According to RPBE at r²SCAN's lattice, C on Al's site next to Y on Al's site in α-Al2O3 in R-3c (charge +1, C1 symmetry) has a ⟨d(C–O)⟩ over 3 O neighbors of the defect C of 1.302 Å.